Crystal & Space group & Case & Theory & Remark & Result \\
\hline
AlNb$_2$Mo$_3$ & P2/m, no. 10 & - & HSE06 & - & volume 16.0 Å^3/atom \\
HfIn$_2$ & P4/mmm, no. 123 & - & r2SCAN & - & DOS within ~0.2 eV of E$_F$ 0.626 states/eV per atom; average Fermi velocity 5.733 10⁵ m/s; ħω_p (directional average) 5.265 eV; Drude ħω_p (ab-plane component) 5.556 eV; bare c-axis plasma frequency ω$_p$,c 4.629 eV; directionally averaged resistivity–mean free path product 11.77 10⁻¹⁶ Ω m² \\
TiMo$_2$Cr & P4/mmm, no. 123 & - & HSE06 & - & formation energy per atom 0.25 eV per atom \\
BaSrPdGa & R3m, no. 160 & under 2 GPa & PBEsol & - & volume 31.7 Å^3/atom \\
Er$_3$InO & Pm-3m, no. 221 & in the unit cell of Sc$_3$InO & r2SCAN & - & DOS within ~0.2 eV of E$_F$ 1.254 states/eV per atom; spin polarization ratio near the Fermi energy -75.40 %; maximum site-projected spin moment 2.689 Bohr magnetons \\
GaAl3As3Sb & R3m & - & LDA & - & volume 23.8 Å^3/atom \\
ZrTi$_3$P$_2$Se$_4$ & Pm, no. 6 & - & r2SCAN+D3(BJ) & - & D$_{calc}$ 5.144 g/cc; average nearest-neighbor distance ⟨d$_{NN}$⟩ 2.526 Å; a-axis lattice constant 6.175 Å; length of lattice vector b 3.568 Å; c-axis lattice parameter 9.210 Å; β angle of the conventional unit cell 102.9 ° \\
Sc$_2$RhZn$_3$ & R-3m, no. 166 & - & PBEsol & - & lowest optical phonon frequency at Γ (imaginary shown as negative) 50.43 cm^-1; basal-plane ρ$_e$-ph at room temperature 44.71 uOhm cm; c-axis ρ$_e$-ph at room temperature 57.51 uOhm cm; electron-phonon coupling strength λ 0.724; electron mean free path at room temperature 2.410 nm \\
GeBi$_2$SeTe$_3$ & R3m, no. 160 & (11-20)-plane biaxial strain: +1.2% & HISS & - & calculated E$_g$ (direct) 0.367 eV \\
TiMoRu3Ni3 & P4mm & - & rVV10 & - & volume 13.4 Å^3/atom \\
La4Te3SeS2 & Pm & - & rVV10 & doubtful & hole conductivity effective mass (directional harmonic mean) 1.738 m_0 \\
Mg$_2$ZnCdSe$_4$ & Cm, no. 8 & - & PBEsol & - & static k value 8.8 \\
HfZrTiTe5S & P1 & - & optB86b-vdW & - & calculated bandgap 0.00 eV \\
PtSiS & Pca21 & - & PBEsol & - & relative permittivity ε$_r$ (electronic contribution, averaged over directions) 15.07; direction-averaged n(0) 3.882 \\
Au$_4$CuSn$_3$ & Pmm2, no. 25 & - & r2SCAN & without LO-TO splitting & maximum zone-center phonon frequency (no LO-TO splitting) 176 cm^-1 \\
Na$_2$RuO$_2$Cl$_4$ & I4/mmm, no. 139 & - & LDA & - & volume 17.8 Å^3/atom \\
CaSF6 & C2 & - & PET-MAD-S 1.6+D3(BJ) (machine-learned potential) & doubtful: it relaxed to a cell whose proportions differ from the given one's by over 8% & arithmetic mean of the Voigt and Reuss shear moduli 14.30 GPa; Hill-averaged Young's modulus 37.03 GPa; ν$_{VRH}$ 0.294; longitudinal acoustic velocity (polycrystalline average) 4.108 km s⁻¹; S-wave velocity of the polycrystalline material 2.217 km s⁻¹; elastic-constant Debye temperature T$_D$ 311.2 K \\
In2PAs & P3m1 & - & r2SCAN & - & volume 27.1 Å^3/atom \\
Be$_2$Cd$_2$ZnHgS$_6$ & Cm, no. 8 & - & BEEF-vdW & - & volume 21.4 Å^3/atom \\
YGaSe$_2$ & Pm, no. 6 & - & r2SCAN & - & volume 22.3 Å^3/atom \\
CaNi$_4$S$_4$O$_4$ & C2/m, no. 12 & - & LDA & doubtful: it includes the strain energy of another functional's geometry & formation energy per atom -0.97 eV per atom \\
Al$_2$BP$_2$As & I-4m2, no. 119 & uniaxial [100] strain of +2% & PBEsol+D3(BJ) & - & volume 18.0 Å^3/atom \\
ordered Sn$_{0.75}$Ge$_{0.25}$O$_2$ & P-4m2, no. 115 & under 5 GPa & DD-r2SCANH & - & calculated E$_g$ (direct) 5.128 eV \\
TiTa$_2$C$_2$ & Immm, no. 71 & - & PBEsol & - & formation energy per atom -0.72 eV per atom \\